rVV10 predicts that a nanosheet of Mo2VSe6 (Cm) (1-layer) has a CBM depth below vacuum of 5.37 eV. vdW-DF2 predicts that a neutral W vacancy in WMn2Si (P4/mmm) (32-atom cell) has a highest spin moment of any atom of 0.855 Bohr magnetons. DFT-PBEsol predicts that a neutral Mn-on-Zr antisite (site 1 of 2) in Zr2TiMnS6 (R3) (30-atom cell) has a mean outward displacement of first-shell atoms from the defect site of -0.081 Å and a maximum change in position of a host atom of 0.126 Å. DFT-r2SCAN predicts that a S-for-P substitution in W3P (C2) (site fraction 1/8) has an electronic density of states near the Fermi level (within about 0.4 eV) of 0.575 states/eV per atom. DFT-r2SCAN predicts that Ba2LaAu (P4mm) has a formation energy of -0.37 eV/atom. DFT-r2SCAN gives a Cl-for-Te substitution (site 2 of 3) in a sheet of Ta2Te3 (site fraction 1/18) an electronic density of states near the Fermi level (within about 0.4 eV) of 0.376 states/eV per atom. SevenNet-0 (machine-learned potential) predicts that ZnGaSnSb3 (Imm2) has a formation energy of -0.07 eV/atom. DFT (LDA) gives TiRhCu4 (F-43m) an electronic density of states near the Fermi level (within about 0.4 eV) of 0.644 states/eV per atom. r2SCAN+D3(BJ) gives a Hf-for-Nb substitution in Cr3Si-type Nb3Si (site fraction 1/24) a substitution energy E_sub of 0.39 eV. rev-vdW-DF2 predicts that a neutral Cu-on-Ga antisite in LaCu3Ga4 (P4/mmm) (32-atom supercell, elemental reference states) (remark: doubtful: it includes the strain energy of another functional's geometry) has a formation energy E_f of 0.56 eV. HSE12s gives a (001) slab of MgLa2 (Cmcm) (11.4 Å thick film) (remark: doubtful: it includes the strain energy of another functional's geometry) a specific surface energy of 0.77 J/m². OFR2 predicts that a neutral P interstitial in NiHfP2 (P4/nmm) (32-atom cell, from the pure elements) (remark: doubtful: it includes the strain energy of another functional's geometry) has a formation energy E_f of 4.05 eV. MACE-MPA-0+D3(BJ) (machine-learned potential) predicts that a S-for-Se substitution in MgCdZn2Se4 (I-42m) (site fraction 1/16) has a substitution energy E_sub of -0.30 eV. DFT-HSE06 predicts that an As-for-P substitution (next to 4 In) in In4AlP4Sb (I-4m2) (site fraction 1/12) (remark: doubtful: it includes the strain energy of another functional's geometry) has a substitution energy E_sub of -0.05 eV. DFT-r2SCAN gives an Ag-for-Pd substitution in ScPdNi2 (P4/mmm) (site fraction 1/8) (remark: doubtful) a net μ_spin per cell of 3.913 Bohr magnetons. DFT-HSE06 gives Ag2In2SeTe3 (C2) a theoretical largest spacing between adjacent energy levels near the Fermi level of 0.966 eV and a theoretical E_gap (HOMO-LUMO) of 0.966 eV. DFT-r2SCAN predicts that a neutral vacancy on the Rh sublattice in MnRhAsO (P4/nmm) (32 atoms/cell) has a mean outward displacement of first-shell atoms from the defect site of -0.155 Å and a maximum change in position of a host atom of 0.178 Å. DFT-HSE06 gives a neutral vacancy on the Al sublattice (site 8 of 9) in Pt4Cu2Al9 (P3m1) (45-atom supercell, elemental reference states) (remark: doubtful: it includes the strain energy of another functional's geometry) a formation energy E_f of 2.12 eV. DFT-HSE06 gives a (010) slab of MgCd4SeTe4 (Cm) (6.8 Å thick film) an avg. NN distance rNN of 2.712 Å, an extent of the slab's atomic coordinates along the surface normal of 5.006 Å and a minimum interatomic distance of 2.593 Å. DFT-PBEsol predicts that a (010) slab of LaAsS (Pnma) (9.8 Å thick film) has a specific surface energy of 1.27 J/m². DFT-PBEsol gives MoNbAs3 (C2/m) an electronic density of states near the Fermi level (within about 0.4 eV) of 0.460 states/eV per atom. MGGAC gives a (100) slab of Np2Pd2In (P4/mbm) (7.5 Å thick film) (remark: not the ground state) a theoretical band-gap energy of 0.00 eV. DFT (LDA) predicts that Sr2Cu3S2O3 (Imm2) (remark: doubtful: the cell and its end members may not have kept one structure) has a mixing energy relative to Sr2Cu3O5 and Sr2Cu3S5 in the Immm structure of 161.0 meV per atom. WC predicts that a (11-20) slab of AlBNP (P3m1) (7.9 Å thick film) (remark: doubtful: it includes the strain energy of another functional's geometry) has a specific surface energy of 1.42 J/m².